Simulation summary

At the HSE06 on r2SCAN geometries level, a metal with a share of the trapped electrons at an O vacancy (charge 0) in amorphous mixed oxide of indium, gallium and zinc in the atomic proportions 4:1:1 (remark: such values missed their lab check; a learned potential made the glass; some sites aren't minima in HSE06) shows a magnitude of the ⁷¹Ga quadrupole coupling constant C_Q, averaged over 8 sites where the metal is Ga of 17.0 MHz, a lowest gallium-71 quadrupolar coupling magnitude C_Q across 8 sites where the atom is gallium of 10.3 MHz, a maximum absolute ⁷¹Ga quadrupolar coupling constant C_Q among 8 sites where that atom is Ga of 22.9 MHz and a site-to-site variation (1σ) in the magnitude of the ⁷¹Ga nuclear quadrupole coupling constant C_Q among 8 gallium sites of 4.5 MHz.
According to LAK on r2SCAN geometries, a metal with a share of the trapped electrons at interstitial H (charge -1; with two electrons trapped on metals) in a-GaZnO (Ga:Zn = 1:2) (remark: such values missed their lab check; a learned potential made the glass; some sites may ionize in a larger cell; some sites aren't minima in HSE06; most sites include a lasting rearrangement of the glass; most sites are probably less stable than at charge +1) has a magnitude of the ⁷¹Ga quadrupole coupling constant C_Q, averaged over 18 sites where the metal is Ga of 22.5 MHz, a lowest gallium-71 quadrupolar coupling magnitude C_Q across 18 sites where the atom is gallium of 13.4 MHz, a maximum absolute ⁷¹Ga quadrupolar coupling constant C_Q among 18 sites where that atom is Ga of 32.5 MHz and a site-to-site variation (1σ) in the magnitude of the ⁷¹Ga nuclear quadrupole coupling constant C_Q among 18 gallium sites of 4.9 MHz.
According to HSE06 on r2SCAN geometries, a metal with a share of the trapped electrons at interstitial H (charge -1; with two electrons trapped on metals) in amorphous InGaZnO4 cooled from the melt at 3 K/ps (remark: such values missed their lab check; a learned potential made the glass; some sites may ionize in a larger cell; most sites include a lasting rearrangement of the glass; most sites are probably less stable than at charge +1) has a maximum absolute ⁷¹Ga quadrupolar coupling constant C_Q among 11 sites where that atom is Ga of 29.2 MHz and a site-to-site variation (1σ) in the magnitude of the ⁷¹Ga nuclear quadrupole coupling constant C_Q among 11 gallium sites of 6.6 MHz.
At the LAK on r2SCAN geometries level, the nearest metal to an H on metal at an O vacancy holding one H (charge +1) in amorphous In-Ga-Zn oxide (In:Ga:Zn = 10:1:1) (remark: such values missed their lab check; a learned potential made the glass; some sites aren't minima in HSE06) shows a magnitude of the ⁷¹Ga quadrupole coupling constant C_Q, averaged over 6 sites where the metal is Ga of 12.4 MHz, a lowest gallium-71 quadrupolar coupling magnitude C_Q across 6 sites where the atom is gallium of 6.7 MHz, a maximum absolute ⁷¹Ga quadrupolar coupling constant C_Q among 6 sites where that atom is Ga of 18.6 MHz and a site-to-site variation (1σ) in the magnitude of the ⁷¹Ga nuclear quadrupole coupling constant C_Q among 6 gallium sites of 5.0 MHz.
According to HSE06 on r2SCAN geometries, the nearest metal to an H on metal at an O vacancy holding one H (charge +1) in a-InGaO (In:Ga = 3:1) (remark: such values missed their lab check; a learned potential made the glass; some sites aren't minima in HSE06; some sites include a lasting rearrangement of the glass) has a magnitude of the ⁷¹Ga quadrupole coupling constant C_Q, averaged over 10 sites where the metal is Ga of 16.3 MHz, a lowest gallium-71 quadrupolar coupling magnitude C_Q across 10 sites where the atom is gallium of 8.2 MHz, a maximum absolute ⁷¹Ga quadrupolar coupling constant C_Q among 10 sites where that atom is Ga of 22.5 MHz, a site-to-site variation (1σ) in the magnitude of the ⁷¹Ga nuclear quadrupole coupling constant C_Q among 10 gallium sites of 4.4 MHz, a mean absolute quadrupolar coupling constant C_Q (e²qQ/h) of ⁷¹Ga over the 7 sites with 3 O and 1 H neighbours of 16.4 MHz and a mean absolute quadrupolar coupling constant C_Q (e²qQ/h) of ⁷¹Ga over the 3 sites with 4 O and 1 H neighbours of 16.1 MHz.
According to HSE06 on r2SCAN geometries, a metal with a share of the trapped electrons at an O vacancy (charge 0) in amorphous mixed oxide of indium, gallium and zinc in the atomic proportions 1:3:2 (remark: such values missed their lab check; a learned potential made the glass; some sites include a lasting rearrangement of the glass) has a maximum absolute ⁷¹Ga quadrupolar coupling constant C_Q among 35 sites where that atom is Ga of 31.6 MHz, a site-to-site variation (1σ) in the magnitude of the ⁷¹Ga nuclear quadrupole coupling constant C_Q among 35 gallium sites of 6.5 MHz, a mean absolute quadrupolar coupling constant C_Q (e²qQ/h) of ⁷¹Ga over the 32 sites with 3 O neighbours of 20.0 MHz and a mean absolute quadrupolar coupling constant C_Q (e²qQ/h) of ⁷¹Ga over the 3 sites with 4 O neighbours of 14.7 MHz.
According to r2SCAN meta-GGA, the metal atom (of those within 4 Å) whose 1s level changes most at an O vacancy (charge +2) in amorphous mixed oxide of indium, gallium and zinc in the atomic proportions 2:3:1 (remark: such values missed their lab check; a learned potential made the glass; some sites include a lasting rearrangement of the glass) has a maximum absolute ⁷¹Ga quadrupolar coupling constant C_Q among 18 sites where that atom is Ga of 65.1 MHz and a site-to-site variation (1σ) in the magnitude of the ⁷¹Ga nuclear quadrupole coupling constant C_Q among 18 gallium sites of 15.6 MHz.
According to r2SCAN meta-GGA, the nearest metal to an H on metal at an O vacancy holding one H (charge +1) in a-InGaO (In:Ga = 1:1) (remark: such values missed their lab check; a learned potential made the glass; some sites include a lasting rearrangement of the glass) has a magnitude of the ⁷¹Ga quadrupole coupling constant C_Q, averaged over 17 sites where the metal is Ga of 16.3 MHz, a lowest gallium-71 quadrupolar coupling magnitude C_Q across 17 sites where the atom is gallium of 7.0 MHz, a maximum absolute ⁷¹Ga quadrupolar coupling constant C_Q among 17 sites where that atom is Ga of 27.6 MHz, a site-to-site variation (1σ) in the magnitude of the ⁷¹Ga nuclear quadrupole coupling constant C_Q among 17 gallium sites of 5.5 MHz, a mean absolute quadrupolar coupling constant C_Q (e²qQ/h) of ⁷¹Ga over the 10 sites with 3 O and 1 H neighbours of 16.5 MHz and a mean absolute quadrupolar coupling constant C_Q (e²qQ/h) of ⁷¹Ga over the 7 sites with 4 O and 1 H neighbours of 15.9 MHz.